Computed values

CeLaRu4 in F-43m, under 8 GPa by DFT-PBE (remark: doubtful) => DOS within ~0.2 eV of E_F 0.924 states/eV per atom
copper(II) selenide in F-43m by DFT-PBEsol => DOS within ~0.2 eV of E_F 0.777 states/eV per atom, average v_F 5.471 10⁵ m/s, energy relative to the P63/mmc phase -1.49 meV/atom
Sb2SrV in I4/mmm by DFT-PBEsol => DOS within ~0.2 eV of E_F 0.677 states/eV per atom, maximum spin magnetic moment on a single atom 1.271 μB
CaNb2O6Sr in P4/mmm by DFT-r2SCAN (remark: doubtful) => DOS within ~0.2 eV of E_F 0.248 states/eV per atom
NiCu in P4/nmm by optB88-vdW => DOS within ~0.2 eV of E_F 1.099 states/eV per atom, average v_F 2.572 10⁵ m/s, electron spin polarization in an energy window around E_F -58.56 %, maximum spin magnetic moment on a single atom 0.396 μB
Au4BClN2 in P4/mmm, constrained to the Ag4BN2Cl lattice by DFT-PBE => DOS within ~0.2 eV of E_F 0.191 states/eV per atom
B2 CeMg by DFT-PBE (remark: doubtful) => DOS within ~0.2 eV of E_F 3.382 states/eV per atom, electron spin polarization in an energy window around E_F 62.73 %, second-order elastic constant C11 30.19 GPa
Pd2Si2Th in I4/mmm, (001) in-plane biaxial strain of +0.8% by LAK => DOS within ~0.2 eV of E_F 0.414 states/eV per atom
CuKN2V in P-4m2 by DFT-PBEsol => DOS within ~0.2 eV of E_F 0.396 states/eV per atom, electron spin polarization in an energy window around E_F 37.68 %, maximum spin magnetic moment on a single atom 0.654 μB
Fe2Co3Ni3 in P-4m2, -3% biaxial strain in the (001) plane, other dimensions held by DFT-PBE => DOS within ~0.2 eV of E_F 0.784 states/eV per atom, electron spin polarization in an energy window around E_F -51.24 %, maximum spin magnetic moment on a single atom 2.685 μB, ΔE vs. the undeformed cell 30.70 meV/atom, average in-plane stress (σ_xx + σ_yy)/2 (tensile > 0) -15.58 GPa
ordered Zr1.5Ti1.5Hg in R32, (10-10) in-plane biaxial strain of +2% by vdW-DF-C09 => DOS within ~0.2 eV of E_F 0.768 states/eV per atom, ΔE vs. the undeformed cell 10.93 meV/atom, average in-plane stress (σ_xx + σ_yy)/2 (tensile > 0) 4.192 GPa
Se4SnV in P-3m1 by PBE+D3(BJ) => DOS within ~0.2 eV of E_F 0.432 states/eV per atom, electron spin polarization in an energy window around E_F 69.43 %, maximum spin magnetic moment on a single atom 1.250 μB